Simulation summary

tetragonal Rb₂NbSeCl₅ (I4mm, no. 107), at 2 GPa by GGA-PBEsol → min. optical phonon freq. at Γ (imag. as negative) 34.82 cm-1
tetragonal Cu₄S₃O (I4̄2m, no. 121), at 2.5 GPa by PET-MAD-S 1.6 (machine-learned potential) → min. optical phonon freq. at Γ (imag. as negative) 103.2 cm-1
orthorhombic SrPtO₃ (Cmcm, no. 63) by GAM → min. optical phonon freq. at Γ (imag. as negative) 98.09 cm-1
tetragonal Co₂Ni₃Ag (P4/mmm, no. 123), +1.5% (001) biaxial strain, out-of-plane dimension fixed by SevenNet-0 (machine-learned potential) → min. optical phonon freq. at Γ (imag. as negative) 66.77 cm-1
Ba2Nb2O7 (C2/m) by r²SCAN → min. optical phonon freq. at Γ (imag. as negative) 56.23 cm-1, orientationally averaged electronic relative permittivity εr,∞ 3.103, direction-averaged n(0) 1.762
orthorhombic NbRuIrCo (Pmmm, no. 47), +0.8% isotropic strain within the (001) plane by GGA-PBEsol → min. optical phonon freq. at Γ (imag. as negative) 142.4 cm-1
tetragonal NOBrF₄ (I4cm, no. 108), at 3 GPa by rVV10 → min. optical phonon freq. at Γ (imag. as negative) 75.52 cm-1
PbSnTe2 (R3m), +2.4% uniaxial strain along [1-100] by HISS → min. optical phonon freq. at Γ (imag. as negative) 38.28 cm-1
orthorhombic PtNi₂ (Cmcm, no. 63) by r²SCAN → min. optical phonon freq. at Γ (imag. as negative) 104.3 cm-1
tetragonal K₄OBrI (I4mm, no. 107) by MACE-MPA-0 (machine-learned potential) → min. optical phonon freq. at Γ (imag. as negative) 44.96 cm-1
rhombohedral BaMg₂P₂O₈ (R3̄, no. 148) by GGA-PBEsol → min. optical phonon freq. at Γ (imag. as negative) 84.67 cm-1, orientationally averaged electronic relative permittivity εr,∞ 2.936, Tr(κL)/3 at 300 K 3.691 W/m-K, κph(300 K) perpendicular to the c axis 4.713 W/m-K, c-axis κ_lat at 300 K 1.649 W/m-K, mean κ_lat of the monoisotopic crystal at T = 300 K 3.725 W/m-K
rhombohedral MgBi₂HfO₆ (R3, no. 146), +1.5% shear, axes [112̄0] and [0001] by r²SCAN → min. optical phonon freq. at Γ (imag. as negative) 68.34 cm-1